Calculated properties

| Compound | Space group | Method | Result |
|---|---|---|---|
| BaGd$_2$Te$_4$ | Pnma | r²SCAN+rVV10 | Ba 5p electron count per atom (filled states) 6.0; centroid of the occupied Ba 5p PDOS (E$_{VBM}$ = 0) -13.25 eV; Gd 5d electron count per atom (filled states) 1.9; Gd 4f electron count per atom (filled states) 7.1; centroid of the occupied Gd 4f PDOS (E$_{VBM}$ = 0) -5.26 eV; Te 5s electron count per atom (filled states) 1.7 |
| Heusler ScPd$_2$In | - | DFT-r2SCAN | In 5p electron count per atom (filled states) 2.4; In 5p-band center vs. E$_F$ (occupied states) -2.94 eV |
| V4MoCr3 | Pmmm | DFT-r2SCAN | V 3d electron count per atom (filled states) 3.9; V 3d-band center vs. E$_F$ (occupied states) -1.61 eV; Mo 4d electron count per atom (filled states) 5.5; Mo 4d-band center vs. E$_F$ (occupied states) -2.24 eV; Cr 3d electron count per atom (filled states) 5.2; Cr 3d-band center vs. E$_F$ (occupied states) -1.63 eV |
| LaY$_2$Ni | Pnma | DFT-r2SCAN | La 5d electron count per atom (filled states) 2.5; La 5d-band center vs. E$_F$ (occupied states) -1.41 eV; La 4f electron count per atom (filled states) 0.2; La 4f-band center vs. E$_F$ (occupied states) -1.30 eV; Y 4d electron count per atom (filled states) 2.0; Y 4d-band center vs. E$_F$ (occupied states) -1.28 eV |
| TlY$_2$AgS$_4$ | Cmcm | DFT-r2SCAN | S 3p electron count per atom (filled states) 4.8; centroid of the occupied S 3p PDOS (E$_{VBM}$ = 0) -2.75 eV |
| C$_{10}$H$_{10}$N$_4$O$_6$ | Fdd2 | r²SCAN+rVV10 | C 2p electron count per atom (filled states) 2.7; centroid of the occupied C 2p PDOS (E$_{VBM}$ = 0) -5.23 eV; H 1s electron count per atom (filled states) 0.6; centroid of the occupied H 1s PDOS (E$_{VBM}$ = 0) -6.49 eV; O 2p electron count per atom (filled states) 4.5; centroid of the occupied O 2p PDOS (E$_{VBM}$ = 0) -2.84 eV |
| LaCoZr$_2$N$_4$ | Cmcm | DFT-r2SCAN | La 5d electron count per atom (filled states) 1.5; La 5d-band center vs. E$_F$ (occupied states) -3.83 eV; La 4f electron count per atom (filled states) 0.3; La 4f-band center vs. E$_F$ (occupied states) -2.61 eV; Co 3d electron count per atom (filled states) 7.4; Co 3d-band center vs. E$_F$ (occupied states) -2.99 eV |
| Ba2Pt4In3Sn | P-4m2 | DFT-r2SCAN | Ba 5p electron count per atom (filled states) 6.0; Ba 5p-band center vs. E$_F$ (occupied states) -13.48 eV; Pt 5d electron count per atom (filled states) 9.2; Pt 5d-band center vs. E$_F$ (occupied states) -2.96 eV; In 5s electron count per atom (filled states) 1.4; In 5s-band center vs. E$_F$ (occupied states) -5.65 eV |
| LaYPdAu | F-43m | DFT-r2SCAN | Pd 4d electron count per atom (filled states) 9.3; Pd 4d-band center vs. E$_F$ (occupied states) -3.14 eV; Au 5d electron count per atom (filled states) 9.5; Au 5d-band center vs. E$_F$ (occupied states) -5.13 eV |
| EuPd | Cmcm | DFT-r2SCAN | Eu 5d electron count per atom (filled states) 1.4; Eu 5d-band center vs. E$_F$ (occupied states) -2.15 eV; Eu 4f electron count per atom (filled states) 6.8; Eu 4f-band center vs. E$_F$ (occupied states) -0.23 eV; Pd 4d electron count per atom (filled states) 9.4; Pd 4d-band center vs. E$_F$ (occupied states) -2.85 eV |
| Ca$_4$Pt$_2$Au | R-3m | DFT-r2SCAN | Pt 5d electron count per atom (filled states) 9.5; Pt 5d-band center vs. E$_F$ (occupied states) -2.96 eV; Au 5d electron count per atom (filled states) 9.8; Au 5d-band center vs. E$_F$ (occupied states) -5.00 eV |
| Ca$_2$PtZn$_3$Ga$_4$ | P-4m2 | DFT-r2SCAN | Ga 4p electron count per atom (filled states) 2.9; Ga 4p-band center vs. E$_F$ (occupied states) -2.91 eV |
| FeInCrF6 | C2 | r²SCAN+U | Fe 3d electron count per atom (filled states) 6.1; centroid of the occupied Fe 3d PDOS (E$_{VBM}$ = 0) -3.31 eV; In 5s electron count per atom (filled states) 1.9; centroid of the occupied In 5s PDOS (E$_{VBM}$ = 0) -1.56 eV; In 5p electron count per atom (filled states) 0.3; centroid of the occupied In 5p PDOS (E$_{VBM}$ = 0) -5.22 eV |
| NbMn$_4$P$_2$ | P4$_2$/mnm | DFT-r2SCAN | Nb 4d electron count per atom (filled states) 4.4; Nb 4d-band center vs. E$_F$ (occupied states) -2.89 eV; Mn 3d electron count per atom (filled states) 5.9; Mn 3d-band center vs. E$_F$ (occupied states) -2.51 eV; P 3p electron count per atom (filled states) 3.8; P 3p-band center vs. E$_F$ (occupied states) -5.50 eV |
| CaIrCuGe$_2$ | I-4m2 | DFT-r2SCAN | Ir 5d electron count per atom (filled states) 8.2; Ir 5d-band center vs. E$_F$ (occupied states) -3.06 eV; Cu 3d electron count per atom (filled states) 9.7; Cu 3d-band center vs. E$_F$ (occupied states) -3.56 eV; Ge 4s electron count per atom (filled states) 1.5; Ge 4s-band center vs. E$_F$ (occupied states) -9.39 eV |
| NiPt$_2$Ag | R-3m | DFT-r2SCAN | Ni 3d electron count per atom (filled states) 8.7; Ni 3d-band center vs. E$_F$ (occupied states) -2.45 eV; Pt 5d electron count per atom (filled states) 9.0; Pt 5d-band center vs. E$_F$ (occupied states) -3.45 eV; Ag 4d electron count per atom (filled states) 9.8; Ag 4d-band center vs. E$_F$ (occupied states) -4.79 eV |
| MgCoRuP$_2$ | I-4m2 | DFT-r2SCAN | Co 3d electron count per atom (filled states) 8.1; Co 3d-band center vs. E$_F$ (occupied states) -2.30 eV; Ru 4d electron count per atom (filled states) 7.6; Ru 4d-band center vs. E$_F$ (occupied states) -3.69 eV; P 3p electron count per atom (filled states) 3.7; P 3p-band center vs. E$_F$ (occupied states) -5.75 eV |
| CsKLi$_4$Sb$_2$ | Pmm2 | r²SCAN+rVV10 | Sb 5p electron count per atom (filled states) 4.9; centroid of the occupied Sb 5p PDOS (E$_{VBM}$ = 0) -1.19 eV |
| Dy$_3$FeGaS$_7$ | P6$_3$ | DFT-r2SCAN | Dy 5d electron count per atom (filled states) 1.8; Fe 3d electron count per atom (filled states) 6.4; centroid of the occupied Fe 3d PDOS (E$_{VBM}$ = 0) -3.24 eV; Ga 4s electron count per atom (filled states) 0.9; centroid of the occupied Ga 4s PDOS (E$_{VBM}$ = 0) -8.70 eV; Ga 4p electron count per atom (filled states) 1.7 |
| Mn$_2$Pd$_4$AlSn | R-3m | DFT-r2SCAN | Sn 5s electron count per atom (filled states) 1.4; Sn 5s-band center vs. E$_F$ (occupied states) -8.34 eV; Sn 5p electron count per atom (filled states) 3.1; Sn 5p-band center vs. E$_F$ (occupied states) -3.77 eV |
| filled skutterudite NdOs$_4$P$_{12}$ | - | DFT-r2SCAN | Nd 5d electron count per atom (filled states) 2.1; Nd 5d-band center vs. E$_F$ (occupied states) -3.88 eV; Os 5d electron count per atom (filled states) 7.2; Os 5d-band center vs. E$_F$ (occupied states) -2.44 eV; P 3p electron count per atom (filled states) 3.4; P 3p-band center vs. E$_F$ (occupied states) -3.92 eV |
| SrScAu2 | P4/mmm | DFT-r2SCAN | Sc 3d electron count per atom (filled states) 1.9; Sc 3d-band center vs. E$_F$ (occupied states) -2.37 eV; Au 5d electron count per atom (filled states) 9.7; Au 5d-band center vs. E$_F$ (occupied states) -4.95 eV |
| C$_3$H$_6$N$_6$O | P2$_1$/c | r²SCAN+rVV10 | C 2p electron count per atom (filled states) 2.8; centroid of the occupied C 2p PDOS (E$_{VBM}$ = 0) -5.28 eV; H 1s electron count per atom (filled states) 0.6; centroid of the occupied H 1s PDOS (E$_{VBM}$ = 0) -5.13 eV; O 2p electron count per atom (filled states) 4.3; centroid of the occupied O 2p PDOS (E$_{VBM}$ = 0) -3.68 eV |
| CaPd$_4$Zn$_2$Ga | R-3m | DFT-r2SCAN | Ga 4p electron count per atom (filled states) 2.4; Ga 4p-band center vs. E$_F$ (occupied states) -3.96 eV |